{"compound": "AgNi(SO₄)₂", "space_group": "P1̄", "method": "r2SCAN+U", "2p orbital population per O atom (occupied states)": 4.9, "occupied O 2p band center relative to the valence band maximum [eV]": -3.33}
{"compound": "BaNp₂S₄", "space_group": "Cmcm", "method": "r2SCAN+rVV10", "5p orbital population per Ba atom (occupied states)": 6.0, "DOS-weighted average of E − E_F over occupied Ba 5p states [eV]": -13.47, "6d orbital population per Np atom (occupied states)": 2.0, "5f orbital population per Np atom (occupied states)": 4.2, "DOS-weighted average of E − E_F over occupied Np 5f states [eV]": -0.75, "3p orbital population per S atom (occupied states)": 4.7}